Computed values

| crystal | space group | system | method | result |
|---|---|---|---|---|
| Ba2 Ge1 O4 | #139 | - | r2SCAN | formation energy from the elements -2.57 eV per atom |
| La2 Ni1 Pd1 Sb2 | #187 | (11-20) facet, film 9.0 angstroms in thickness | vdW-DF2 | IP 4.19 eV |
| Hf4NbN4 | I4/m | (001) surface, 6.8 Å film | r2SCAN+rVV10 | workfunction 3.08 eV |
| Be1 Ge1 N2 | #122 | (110) facet, film 5.9 angstroms in thickness | PET-OMAD-S (machine-learned potential) | surface energy 2.17 J/m2 |